Simulation summary

InGaZnO4 (amorphous, low density, 5.24 g/cm³), 12 O atoms (those within 4 Å of the defect) at an O vacancy (charge +2; the missing O was bonded to 1 Ga and 2 Zn; nearest metals Zn at 1.9 Å, Zn at 2.0 Å, Ga at 2.2 Å, Zn at 3.3 Å and Ga at 3.5 Å) by r2SCAN (remark: not checked against measurements; a learned potential made the glass; without the cell's charged background, about 0.2 eV higher per unit of positive charge) -> mean initial-state O 1s binding-energy shift (relative to the same atoms without the defect) 0.29 eV